Calculated properties

Crystal  Symmetry  System  Functional  Theoretical energy gap [eV]
ordered WGe₀.₆Si₁.₄  Fmm2  +2% uniaxial strain along [100], other dimensions held  DFT-PBE  0.0
Li₅NCl₂  R3̄m  +1.5% uniaxial strain along [1-100], other dimensions held  r2SCAN+D3(BJ)-ATM  2.5
HfSnO4  R-3m  -  DFT (LDA)  1.7
VZrHfN₃  P3̄m1  P-3m1 order with 0% unlike pairs  WC  0.0